DFT results

At the RPA@r2SCAN level, TiPt (R-3m) shows a total energy with respect to the Pmma structure of 396.6 meV per atom.
At the TM level, cubic GeSe (F-43m) (remark: doubtful: it includes the strain energy of another functional's geometry) shows a total energy with respect to the Pmma structure of 362.4 meV per atom.
According to MACE-MPA-0 (machine-learned potential), cubic FeMn (Pm-3m) has a total energy with respect to the Pmma structure of 75.02 meV per atom.
According to MACE-MPA-0 (machine-learned potential), orthorhombic NbCo (Pnma) has a total energy with respect to the Pmma structure of 16.94 meV per atom.